Compound & Symmetry & Method & Width of hyperbolic range [eV] & Mean interband ε2 from 800 to 2500 nm \\
\hline
NaAmS2 & R-3m & r2SCAN meta-GGA & 0.07 & 2.5 \\
monoclinic ordered In0.5Al0.5 & P21/m, monoclinic & r2SCAN meta-GGA & 0.00 & 70 \\
Zr3Rh2Ir & Cmmm & r2SCAN meta-GGA & 0.00 & 27 \\
La3Ni3Si7 & Amm2 & r2SCAN meta-GGA & 0.00 & 38 \\
ZnGa3Sn & P21/m & r2SCAN meta-GGA & 0.00 & 91 \\
rhombohedral Bi1 Ca2 Pd3 & R-3m, rhombohedral & r2SCAN meta-GGA & 0.00 & 37 \\
tetragonal Au1 Ir1 Sn4 & P4/mmm, tetragonal & r2SCAN meta-GGA & 0.00 & 35 \\
GdC2 & I4/mmm & r2SCAN meta-GGA & 0.00 & 13 \\